First-principles data

Task: estimate the r²SCAN+D4 result for OH2Cl (space group Cm).
Answer: ΔEf -0.8 eV per atom

Q: What does r²SCAN+rVV10 give for YGaCl (space group P-3m1)?
A: The ΔEf is -1.6 eV per atom.

Task: estimate the r²SCAN result for K2InGaTe4 (space group I-4).
Answer: ΔEf -0.8 eV per atom

Task: estimate the r²SCAN result for Cs4P2O7 (space group Amm2).
Answer: ΔEf -2.4 eV per atom

Q: What does r²SCAN give for LaNi2Sn2 (space group I4/mmm) (no spin)?
A: The ΔEf is -0.6 eV per atom.

Task: estimate the r²SCAN result for Mn2FeGe3 (space group Cmmm).
Answer: ΔEf -0.1 eV per atom

Task: estimate the HSEsol result for silver iodide (space group P3m1).
Answer: ΔEf -0.3 eV per atom
Experiment gives AgI (hexagonal, P63mc) a formation enthalpy of -14.94 kcal/mol.

Task: estimate the GGA-PBE result for WOsB (space group Pnma).
Answer: ΔEf -0.2 eV per atom

Q: What does r²SCANh give for TlSH (space group Cmcm)?
A: The ΔEf is -0.3 eV per atom.

Task: estimate the GGA-PBE result for CeOs3IrB4 (space group P2).
Answer: ΔEf -0.4 eV per atom

Task: estimate the r²SCAN+U+rVV10 result for Cs3Fe2Cl9 (space group C2/m).
Answer: ΔEf -1.6 eV per atom

Q: What does r²SCAN+rVV10 give for LiAgFe2Te4 (space group I-42m)?
A: The ΔEf is -0.2 eV per atom.